{"formula": "Sr2IrAuC", "sg": "No. 123", "case": "K(Sr) center, 1 of 12 replaced", "xc": "DFT-PBEsol", "density of states within about 0.4 eV of the Fermi energy [states/eV per atom]": 0.328}
{"formula": "Sc3Rh2In4", "sg": "No. 174", "case": "Ga(In) center (12-fold site), 1 of 12 replaced", "xc": "hybrid DFT (HSE06)", "density of states within about 0.4 eV of the Fermi energy [states/eV per atom]": 0.407}
{"formula": "Sc5In2Al", "sg": "Fmmm", "xc": "hybrid DFT (HSE06)", "density of states within about 0.4 eV of the Fermi energy [states/eV per atom]": 0.741}
{"formula": "TiVCSi", "sg": "No. 25", "case": "v(C)⁰ center, simulation box of 32 atoms", "xc": "HSE12s", "density of states within about 0.4 eV of the Fermi energy [states/eV per atom]": 0.481}
{"formula": "Pd2Ni3GeSi3", "sg": "No. 38", "xc": "DFT (LDA)", "density of states within about 0.4 eV of the Fermi energy [states/eV per atom]": 0.358}
{"formula": "Ba2MgAg2", "sg": "P4/mbm", "case": "Ca substituting for Mg, 1 in 6", "xc": "DFT (LDA)", "density of states within about 0.4 eV of the Fermi energy [states/eV per atom]": 0.673}
{"formula": "Sc2Ni6Ge", "sg": "No. 12", "xc": "OFR2", "density of states within about 0.4 eV of the Fermi energy [states/eV per atom]": 0.714}
{"formula": "MgNi9Ge2", "sg": "No. 123", "case": "V(Ge)⁰ center, simulation box of 48 atoms", "xc": "DFT-PBEsol", "density of states within about 0.4 eV of the Fermi energy [states/eV per atom]": 1.015, "electron spin polarization in an energy window around EF [%]": -26.13, "total magnetization of the cell [μ_B]": 8.859, "maximum site-projected spin moment [μ_B]": 0.406}
{"formula": "Hf3Zr2V3N8", "sg": "No. 160", "xc": "DFT (r2SCAN)", "density of states within about 0.4 eV of the Fermi energy [states/eV per atom]": 0.503}
{"formula": "ordered Sn0.5Ge0.25Si0.25", "sg": "No. 164", "case": "V(Ge)⁰ center, simulation box of 32 atoms", "xc": "hybrid DFT (HSE06)", "density of states within about 0.4 eV of the Fermi energy [states/eV per atom]": 0.235}
{"formula": "MgPtGa3", "sg": "I4mm", "case": "Li substituting for Mg, 20% Li", "xc": "MS-PBEl", "density of states within about 0.4 eV of the Fermi energy [states/eV per atom]": 0.361}
{"formula": "Mn3GeC", "sg": "No. 166", "case": "Pb(Ge) center, 1 of 7 replaced", "xc": "N12", "density of states within about 0.4 eV of the Fermi energy [states/eV per atom]": 1.253, "electron spin polarization in an energy window around EF [%]": -19.30, "total magnetization of the cell [μ_B]": 56.29, "maximum site-projected spin moment [μ_B]": 2.772}
{"formula": "MgHf4InN2", "sg": "No. 187", "xc": "DFT (LDA)", "density of states within about 0.4 eV of the Fermi energy [states/eV per atom]": 0.439}
{"formula": "rock-salt scandium monosulfide", "case": "Se(S) center, 1 of 16 replaced", "xc": "vdW-DF2", "density of states within about 0.4 eV of the Fermi energy [states/eV per atom]": 0.669}
{"formula": "YRhBC", "sg": "No. 129", "case": "Rh(i)⁰ center, simulation box of 32 atoms", "xc": "DFT-PBEsol", "density of states within about 0.4 eV of the Fermi energy [states/eV per atom]": 0.426}
{"formula": "SrAg9Zn3", "sg": "No. 2", "case": "V(Ag)⁰ center (14-fold site), simulation box of 26 atoms", "xc": "DFT (r2SCAN)", "density of states within about 0.4 eV of the Fermi energy [states/eV per atom]": 0.318}
{"formula": "AlB2-type NbB2", "sg": "P6/mmm", "case": "neutral B vacancy, 24-atom cell", "xc": "optB88-vdW", "density of states within about 0.4 eV of the Fermi energy [states/eV per atom]": 0.294}
{"formula": "Mg2Au4AgZn", "sg": "No. 123", "case": "Au(Ag)⁰ center, simulation box of 32 atoms", "xc": "DFT (r2SCAN)", "density of states within about 0.4 eV of the Fermi energy [states/eV per atom]": 0.262}
{"formula": "CaZn2", "sg": "P63/mmc", "case": "neutral Zn vacancy (6-fold site), 36-atom cell", "xc": "HSE12", "density of states within about 0.4 eV of the Fermi energy [states/eV per atom]": 0.361}
{"formula": "Co5Ga3", "sg": "Cmmm", "case": "neutral Co vacancy (site 2 of 3), 32-atom cell", "xc": "DFT (r2SCAN)", "density of states within about 0.4 eV of the Fermi energy [states/eV per atom]": 0.573, "electron spin polarization in an energy window around EF [%]": -30.27, "total magnetization of the cell [μ_B]": 22.93, "maximum site-projected spin moment [μ_B]": 2.178}
{"formula": "Mg2RhAu", "sg": "P4/mmm", "case": "Zn substituting for Au, 1 in 8", "xc": "vdW-DF2", "density of states within about 0.4 eV of the Fermi energy [states/eV per atom]": 0.320}
{"formula": "CeSnBi2", "sg": "No. 12", "xc": "DFT-PBEsol", "density of states within about 0.4 eV of the Fermi energy [states/eV per atom]": 2.291}
{"formula": "TaW2CN2", "sg": "No. 156", "case": "V(N)⁰ center (next to 3 Ta and 3 W), simulation box of 24 atoms", "xc": "WC", "density of states within about 0.4 eV of the Fermi energy [states/eV per atom]": 0.311}
{"formula": "ordered Ta0.5Nb0.5C", "sg": "No. 2", "case": "H(i)⁰ center, simulation box of 32 atoms", "xc": "r2SCAN+SOC", "density of states within about 0.4 eV of the Fermi energy [states/eV per atom]": 0.301}